When a-Fe75B20Zr5 is calculated with r2SCAN meta-GGA (remark: a learned potential made the glass), the phonon heat capacity Cv(100 K) in the harmonic approximation is 0.226 J g⁻¹ K⁻¹, the phonon heat capacity Cv(150 K) in the harmonic approximation is 0.323 J g⁻¹ K⁻¹, the phonon heat capacity Cv(200 K) in the harmonic approximation is 0.381 J g⁻¹ K⁻¹, the phonon heat capacity Cv(250 K) in the harmonic approximation is 0.417 J g⁻¹ K⁻¹, the phonon heat capacity Cv(300 K) in the harmonic approximation is 0.441 J g⁻¹ K⁻¹ and the phonon heat capacity Cv(400 K) in the harmonic approximation is 0.469 J g⁻¹ K⁻¹.

We ran r²SCAN with HSE06's shift on amorphous Ge37Si18Se45 (remark: a learned potential made the glass; this method failed a lab check: Tauc gap, between like materials) and found that its calculated band gap energy by the Tauc method is 0.971 eV.

When glassy 21.2In2O3–42.4SnO2–36.4GeO2 (mol%) is calculated with r²SCAN+rVV10 (remark: a learned potential made the glass), the density is 6.05 g/cm³.

When glassy 80ZrO2–20TeO2 (mol%) is calculated with r2SCAN meta-GGA (remark: a learned potential made the glass), the εs is 24.392.